Task: estimate the r2SCAN molecular dynamics result for the recoil ejection of H from the surface of H-passivated Si₀.₅Ge₀.₅(100)-2×1 (one H on every dimer atom) after an uptake of 0.8 HCl/nm² (hydrogen at a depth of 0.41 Å from the slab's highest atom, attached through 1 H–Ge bond, recoiling perpendicularly outward, 0 K, 1.22 nm² cell) (remark: not checked against measurements).
Answer: threshold recoil energy 3.24 eV and ratio of the threshold recoil energy to the frozen-atom removal energy 1.02

Q: What does r2SCAN molecular dynamics give for the recoil ejection of N from the surface of initially bare Cu(110), then modified (added N: 2.8 per nm²) (kick along the outward normal to the N atom, which has 4 N-Cu bonds to the surface and lies 0.02 Å below the highest atom, 0.72 nm² cell at 0 K) (remark: this method missed its lab check on differences between elements' cohesive energies)?
A: The threshold recoil energy is 5.11 eV and the ratio of the threshold recoil energy to the frozen-atom removal energy is 1.09.

Q: What does r2SCAN molecular dynamics give for the recoil ejection of ZnF from the surface of amorphous InGaZnO₄ with 2 F substituted for each O at 3.4 per nm², from the bare surface (kick along the outward normal to the group ZnF as a whole with ligands that it shared with its neighbours, which has 2 Zn-O, 2 Zn-F and 1 F-Ga bonds to the surface and whose Zn lies 1.20 Å below the highest atom, 1.16 nm² cell at 0 K) (remark: not checked against measurements; may be off, as the trajectory didn't conserve energy well; it passes close to another atom; a learned potential made the glass; the threshold for a recoil of one of its atoms alone could be quite different)?
A: The threshold recoil energy (at which the Zn leaves as ZnF2) is 7.29 eV.

Task: estimate the r2SCAN molecular dynamics result for the recoil ejection of Br from the surface of initially clean Si(100)-p(2×2) (asymmetric dimers) with 6.8 HBr/nm² added (topmost Br, bonded to 1 surface Si atom, initial velocity along the outward normal, 1.18 nm² supercell, T = 0 K) (remark: this method missed its lab check on differences between elements' cohesive energies; may be off, as the trajectory didn't conserve energy well).
Answer: threshold recoil energy (at which the Br leaves as Br2(SiH)) 4.00 eV